- Pd3Al in Pm-3m: PBEsol+DMFT largest lasting magnetic moment of any d shell in the paramagnetic regime 0.042 Bohr magnetons, max. d-shell μ_inst 0.697 Bohr magnetons, m*/m_band 1.068
- PdPtZn2O4 in R-3m, 2/2 superlattice: PBEsol+DMFT largest lasting magnetic moment of any d shell in the paramagnetic regime 0.056 Bohr magnetons, max. d-shell μ_inst 0.840 Bohr magnetons, m*/m_band 1.029
- HfVSe2S2 in P3m1, 4/4 superlattice: PBEsol+DMFT largest lasting magnetic moment of any d shell in the paramagnetic regime 1.086 Bohr magnetons, max. d-shell μ_inst 1.986 Bohr magnetons, m*/m_band 1.945
- MnNi5 in Amm2: PBEsol+DMFT largest lasting magnetic moment of any d shell in the paramagnetic regime 3.407 Bohr magnetons, max. d-shell μ_inst 3.593 Bohr magnetons